* Sr3SbBO3 [P63/mmc], C_Sb center: r2SCAN with HSE06 band edges emission linewidth at room temperature for hole capture by the -1 charge state 0.44 eV
* AuAsO4 [C2/c], Au vacancy, in equilibrium with the phases into which the crystal would decompose: r2SCAN with HSE06 band edges defect formation energy ΔH_D,q (q = +1, E_F = E_V) 3.10 eV, defect formation energy ΔH_D,q (q = 0, E_F = E_V) 5.04 eV, defect formation energy ΔH_D,q (q = -1, E_F = E_V) 6.70 eV, defect formation energy ΔH_D,q (q = -2, E_F = E_V) 9.78 eV, defect formation energy ΔH_D,q (q = -3, E_F = E_V) 13.31 eV